Computed values

crystal & space group & system & functional & remark & result \\
\hline
CaSe2 & C2/c & on the lattice of SrSe2 & HSE06 & - & calculated smallest direct gap 1.466 eV \\
AlGa3InP5 & R3m & - & optPBE-vdW & - & calculated smallest direct gap 0.901 eV \\
AtCl2Li3 & Imm2 & -1.2% biaxial strain in the (001) plane & HISS & - & volume 25 Å³/atom \\
Ti2As & P4/nmm & - & HSE06 & - & formation energy -0.9 eV/atom \\
CrB-type VB & Cmcm & -1.2% biaxial strain in the (100) plane & r2SCAN & - & density of states within about 0.2 eV of the Fermi level 0.280 states/eV per atom; mean Fermi velocity 4.179 10⁵ m/s; energy relative to the unstrained cell 5.504 meV/atom; mean in-plane stress, positive in tension -8.340 GPa \\
BaTa2O6 & P4/mmm & - & mBEEF & - & formation energy -3.2 eV/atom \\
Cu2FeIn4 & I4/mmm & - & r2SCAN+rVV10 & not the ground state & formation energy 0.1 eV/atom \\
Cl4Co4OS3 & P3m1 & on the lattice of Ir4S3OCl4 & r2SCAN+rVV10 & - & magnetic moment 0.5 μB/atom \\